First-principles data

Ge-O bond rupture in the SiGe-oxide model cluster GeF₃-OSiH₃ by the F⁻ anion in aqueous media, with 3 extra explicit water molecules and 1 M etchant, via an associative route; ωB97M-V/SMD//B3LYP-D4 (remark: this method missed its lab check); ΔE_elec of TS4 (Ge–O cleavage) vs. separated reactants -127.1 kJ mol⁻¹; relative electronic energy of the product complex (separated reactants set to zero) -150.7 kJ mol⁻¹
H₃PO₄-assisted hydrolysis of the Si–N bond in the silicon nitride cluster model Si(NH₂)₂(OH)-NHSiH₃ in aqueous solution, with 3 extra explicit water molecules and 1 M etchant, via an associative route; ωB97M-V/SMD//B3LYP-D4 (remark: this method missed its lab check); electronic energy of TS4 (H transfer) relative to the separated reactants -110.4 kJ mol⁻¹; ΔEel for separated reactants → Int4 (adduct) -131.9 kJ mol⁻¹; Eel(TS5, Si–O cleavage) − Eel(separated reactants) -103.0 kJ mol⁻¹; electronic energy change from the separated reactants to the fifth intermediate (an adduct) -139.3 kJ mol⁻¹; electronic energy of the sixth transition state relative to the separated reactants (H transfer) -94.8 kJ/mol; electronic energy of the sixth intermediate relative to the separated reactants (adduct) -108.9 kJ/mol
aqueous cleavage of the Si-O bond of SiF3-OSi(CH3)3 (a cluster model of a silylated oxide or low-k film) by acid hydrolysis with H3O⁺, with 3 extra explicit water molecules and 1 M etchant, via an associative route; ωB97M-V/SMD//B3LYP-D4 (remark: this method missed its lab check; the vibrations don't confirm a saddle); ΔE_elec of TS4 (Si–O cleavage) vs. separated reactants 0.7 kJ mol⁻¹
the aqueous cleavage of the Si-N bond of Si(NHSiH3)2F-NHSiH3 (a cluster model of silicon nitride) by water (helped by H2SO4), 3 further explicit waters, etchant at 1 mol/L, its parts already together, associative path; ωB97M-V/SMD//B3LYP-D4 (remark: this method missed its lab check); electronic energy of the fourth transition state relative to the separated reactants (2 H transfers) -62.4 kJ/mol; ΔEel for separated reactants → Int4 (adduct) -80.0 kJ mol⁻¹; electronic energy change from the separated reactants to the fifth intermediate (an adduct) -80.5 kJ mol⁻¹; Eel(TS5, Si–O cleavage) − Eel(separated reactants) -59.8 kJ mol⁻¹; electronic energy of the sixth intermediate relative to the separated reactants (adduct) -71.5 kJ/mol; electronic energy of the seventh intermediate relative to the separated reactants (adduct) -84.6 kJ/mol
HF-mediated Ge–Sn bond scission in the GeSn model cluster GeF₃-SnH₃ in water, with 3 extra explicit water molecules and 1 M etchant, via an associative route; ωB97M-V/SMD//B3LYP-D4 (remark: this method missed its lab check); electronic energy of TS4 (H transfer) relative to the separated reactants 126.3 kJ mol⁻¹; electronic energy of the fourth intermediate relative to the separated reactants (with the bond broken and a new group on the center) 119.3 kJ/mol; electronic energy of the fifth transition state relative to the separated reactants (H transfer) 122.0 kJ/mol; relative electronic energy of the product complex (separated reactants set to zero) -35.8 kJ mol⁻¹
Si nitride Si-N bond cleavage by F⁻ (SiF₃-N(SiH₃)₂ cluster, water as solvent), with 3 extra explicit water molecules and 1 M etchant, via an associative route; ωB97M-V/SMD//B3LYP-D4 (remark: this method missed its lab check); ΔE_elec of TS4 (Si–N cleavage) vs. separated reactants -110.2 kJ mol⁻¹; relative electronic energy of the product complex (separated reactants set to zero) -124.2 kJ mol⁻¹
NH₃-mediated Si–O bond scission in the SiO₂ model cluster Si(OSiH₃)₂F-OSiH₃ in water, with 3 extra explicit water molecules and 1 M etchant, via an associative route; ωB97M-V/SMD//B3LYP-D4 (remark: this method missed its lab check; the vibrations don't confirm a saddle); ΔE_elec of TS4 (Si–O cleavage) vs. separated reactants -16.5 kJ mol⁻¹
Sn-O scission by HF(aq) in Sn(CH₃)(OH)₂-OSn(OH)₂CH₃ (Sn-oxo resist cluster model), pathway with the entering group first bound to the metal, at 1 M etchant with 3 more explicit waters; ωB97M-V/SMD//B3LYP-D4 (remark: this method missed its lab check; no saddle was found, so a constrained structure stands in for it; includes the metal's uptake of water; the metal may hold too few waters; forms with a further bridge, which can be much lower, were left out); ΔE_elec of TS4 (Sn–O cleavage) vs. separated reactants -63.6 kJ mol⁻¹
aq. HO₂⁻ oxidation of SiF₃-SiH₃ (Si-Si bond, Si cluster model), explicit solvation by 3 extra waters, 1 molar etchant, oxidation in more than one elementary step; ωB97M-V/SMD//B3LYP-D4 (remark: this method missed its lab check); ΔE_elec of TS4 (Si–O cleavage) vs. separated reactants -102.1 kJ mol⁻¹; ΔEel for separated reactants → Int4 (adduct) -119.7 kJ mol⁻¹; electronic energy of the fifth transition state relative to the separated reactants (Si-O forms, Si-Si breaks, O-O breaks and H transfer) -70.7 kJ/mol; relative electronic energy of the product complex (separated reactants set to zero) -679.1 kJ mol⁻¹
Zr–O bond-breaking step in the wet etching of ZrO₂ (modeled by the Zr(OH)₃-OZr(OH)₃ cluster) by aqueous HO₂⁻ with retention of the etchant's O–O bond, pathway with the entering group first bound to the metal, at 1 M etchant with 3 more explicit waters; ωB97M-V/SMD//B3LYP-D4 (remark: this method missed its lab check; includes the metal's uptake of water; the metal may hold too few waters; forms with a further bridge, which can be much lower, were left out); electronic energy of the fourth transition state relative to the separated reactants (2 H transfers) -160.5 kJ/mol; electronic energy of the fourth intermediate relative to the separated reactants (with the bond whole and a new group other than water on the metal) -206.5 kJ/mol; Eel(TS5, Zr–O cleavage) − Eel(separated reactants) -160.4 kJ mol⁻¹; relative electronic energy of the product complex (separated reactants set to zero) -161.9 kJ mol⁻¹
Ge-O bond breaking by H₂O₂(aq), without O-O scission, in GeO₂ modeled as a Ge(OH)₃-OGeH₃ cluster, with 3 extra explicit water molecules and 1 M etchant, via an associative route; ωB97M-V/SMD//B3LYP-D4 (remark: this method missed its lab check); ΔE_elec of TS4 (Ge–O cleavage) vs. separated reactants -16.6 kJ mol⁻¹; relative electronic energy of the product complex (separated reactants set to zero) -28.5 kJ mol⁻¹
Si–H oxidation reaction of SiHF₂-H with the HO₂⁻ ion in aqueous solution, explicit solvation by 3 extra waters, 1 molar etchant, oxidation in more than one elementary step; ωB97M-V/SMD//B3LYP-D4 (remark: this method missed its lab check); electronic energy of the fourth transition state relative to the separated reactants (4 H transfers) -22.7 kJ/mol; ΔEel for separated reactants → Int4 (adduct) -111.1 kJ mol⁻¹; relative electronic energy of the product complex (separated reactants set to zero) -577.5 kJ mol⁻¹
aqueous cleavage of the Sb-O bond of Sb(OH)2-OSb(OH)2 (a cluster model of the native oxide of a III-V compound of Sb) by water, associative pathway in pure water, 3 extra explicit H2O; ωB97M-V/SMD//B3LYP-D4 (remark: this method missed its lab check; no saddle was found, so a constrained structure stands in for it); ΔE_elec of TS4 (Sb–O cleavage) vs. separated reactants -25.2 kJ mol⁻¹
Si nitride Si-N bond cleavage by F⁻ (SiF₃-NH₂ cluster, water as solvent), with 3 extra explicit water molecules and 1 M etchant, via an associative route; ωB97M-V/SMD//B3LYP-D4 (remark: this method missed its lab check); ΔE_elec of TS4 (Si–N cleavage) vs. separated reactants -107.8 kJ mol⁻¹; relative electronic energy of the product complex (separated reactants set to zero) -145.5 kJ mol⁻¹
H₃PO₄-mediated Zr–O bond scission in the ZrO₂ model cluster Zr(OH)₃-OZr(OH)₃ in water, pathway with the entering group first bound to the metal, at 1 M etchant with 3 more explicit waters; ωB97M-V/SMD//B3LYP-D4 (remark: this method missed its lab check; no saddle was found, so a constrained structure stands in for it; includes the metal's uptake of water; the metal may hold too few waters; forms with a further bridge, which can be much lower, were left out); ΔE_elec of TS4 (Zr–O cleavage) vs. separated reactants -151.7 kJ mol⁻¹
the aqueous cleavage of the Si-N bond of SiF3-NHSiH3 (a cluster model of silicon nitride) by water (helped by H3PO4), 3 further explicit waters, etchant at 1 mol/L, associative path; ωB97M-V/SMD//B3LYP-D4 (remark: this method missed its lab check); electronic energy of TS4 (H transfer) relative to the separated reactants -99.9 kJ mol⁻¹; ΔEel for separated reactants → Int4 (adduct) -105.1 kJ mol⁻¹; Eel(TS5, Si–O cleavage) − Eel(separated reactants) -66.3 kJ mol⁻¹; electronic energy change from the separated reactants to the fifth intermediate (an adduct) -84.3 kJ mol⁻¹; relative electronic energy of the product complex (separated reactants set to zero) -80.4 kJ mol⁻¹